Simulation summary

Within PBEsol, AlCu (P4/nmm) is found to have an in-plane ρλ product of 9.449 10⁻¹⁶ Ω m² and a c-axis resistivity–mean free path product of 13.87 10⁻¹⁶ Ω m².
VRuN2 (P-6m2) was studied in r²SCAN, where its in-plane ρλ product equals 7.702 10⁻¹⁶ Ω m² and its c-axis resistivity–mean free path product equals 6.463 10⁻¹⁶ Ω m².
Within PBEsol, Re2Nb (P-3m1) is found to have an in-plane ρλ product of 5.415 10⁻¹⁶ Ω m², a c-axis resistivity–mean free path product of 5.656 10⁻¹⁶ Ω m², a Voigt-Reuss-Hill Poisson ratio ν_VRH of 0.315, a speed of sound (longitudinal, polycrystalline) of 5.425 km s⁻¹, a transverse wave speed cT in a polycrystalline solid of 2.818 km s⁻¹ and a Debye temperature (elastic) of 377.0 K.
In2Au (Fm-3m) (+0.5% uniaxial strain along [001]) was studied in PBEsol, where its in-plane ρλ product equals 11.28 10⁻¹⁶ Ω m², its c-axis resistivity–mean free path product equals 11.00 10⁻¹⁶ Ω m², its ΔE vs. the undeformed cell equals -0.005 meV/atom and its σ (uniaxial, tension positive) equals 0.113 GPa.
Within PBEsol, NbHfN2 (P-6m2) (on the lattice of HfWN2) is found to have an in-plane ρλ product of 10.22 10⁻¹⁶ Ω m² and a c-axis resistivity–mean free path product of 24.34 10⁻¹⁶ Ω m².
Within PBEsol, PtCu2W (P4/mmm) (on the lattice of WMo2Pt) is found to have an in-plane ρλ product of 5.890 10⁻¹⁶ Ω m² and a c-axis resistivity–mean free path product of 14.05 10⁻¹⁶ Ω m².
cubic titanium hydride (-3% biaxial strain in the (001) plane) was studied in LDA, where its in-plane ρλ product equals 14.28 10⁻¹⁶ Ω m², its c-axis resistivity–mean free path product equals 17.32 10⁻¹⁶ Ω m², its ΔE vs. the undeformed cell equals -1.430 meV/atom and its average of the two in-plane principal stresses (tension taken as positive) equals -0.975 GPa.
AlB2-type niobium diboride (P6/mmm) was studied in PBE, where its in-plane ρλ product equals 6.161 10⁻¹⁶ Ω m² and its c-axis resistivity–mean free path product equals 5.827 10⁻¹⁶ Ω m².
β-tin silicon (I41/amd) was studied in PW91, where its in-plane ρλ product equals 6.394 10⁻¹⁶ Ω m² and its c-axis resistivity–mean free path product equals 6.344 10⁻¹⁶ Ω m².
Within r²SCAN, TiWC2 (P-6m2) (on the lattice of WMoC2) is found to have an in-plane ρλ product of 11.76 10⁻¹⁶ Ω m² and a c-axis resistivity–mean free path product of 11.23 10⁻¹⁶ Ω m².
Within PBEsol, kotulskite (palladium monotelluride) (P63/mmc) (-1.2% uniaxial strain along [0001]) is found to have an in-plane ρλ product of 11.38 10⁻¹⁶ Ω m², a c-axis resistivity–mean free path product of 6.782 10⁻¹⁶ Ω m², a ΔE vs. the undeformed cell of 1.181 meV/atom and a σ (uniaxial, tension positive) of -1.483 GPa.
NbW4 (R-3m) was studied in r²SCAN, where its in-plane ρλ product equals 9.823 10⁻¹⁶ Ω m², its c-axis resistivity–mean free path product equals 9.136 10⁻¹⁶ Ω m², its Voigt-Reuss-Hill Poisson ratio ν_VRH equals 0.297, its speed of sound (longitudinal, polycrystalline) equals 5.271 km s⁻¹, its transverse wave speed cT in a polycrystalline solid equals 2.834 km s⁻¹ and its Debye temperature (elastic) equals 371.9 K.
CsCl-type ruthenium aluminide (-3% biaxial strain in the (001) plane, other dimensions held) was studied in PBEsol, where its in-plane ρλ product equals 5.246 10⁻¹⁶ Ω m², its c-axis resistivity–mean free path product equals 5.444 10⁻¹⁶ Ω m², its ΔE vs. the undeformed cell equals 40.15 meV/atom and its average of the two in-plane principal stresses (tension taken as positive) equals -17.55 GPa.
alpha-Ti (P63/mmc) (at 9 GPa) was studied in RPBE, where its in-plane ρλ product equals 12.40 10⁻¹⁶ Ω m² and its c-axis resistivity–mean free path product equals 9.679 10⁻¹⁶ Ω m².
Within PBEsol, aluminum (Al) (+0.75% biaxial strain in the (001) plane) is found to have an in-plane ρλ product of 4.924 10⁻¹⁶ Ω m² and a c-axis resistivity–mean free path product of 5.068 10⁻¹⁶ Ω m².
Within PBEsol, body-centered cubic rubidium (+1.6% biaxial strain in the (111) plane) is found to have an in-plane ρλ product of 25.19 10⁻¹⁶ Ω m², a c-axis resistivity–mean free path product of 25.34 10⁻¹⁶ Ω m², a ΔE vs. the undeformed cell of 0.739 meV/atom and an average of the two in-plane principal stresses (tension taken as positive) of 0.089 GPa.